We ran r2SCAN+rVV10 on the short-circuited W(110)/Pca2_1-Hf0.5Zr0.5O2(001)/W(110) heterostructure (8 cation planes thick, ordered alloy, bcc W strained to fit the film, abrupt single-domain model, polarization counted from cubic fluorite, with Sc in place of all the outermost cations and 1/2 O removed for each outermost cation at its top interface, polarized toward the top interface, at the interface that the polarization points away from) (remark: not checked against measurements; the film became distorted at an interface) and found that its surface density of contacts between the film's O and the electrode's W is 18.9 per nm², its closest O(film)···W(electrode) contact is 2.08 Å, its average O(film)–W(electrode) bond length is 2.18 Å, its surface density of contacts between the film's Zr and the electrode's W is 13.9 per nm², its closest Zr(film)···W(electrode) contact is 2.91 Å and its average Zr(film)–W(electrode) bond length is 3.38 Å.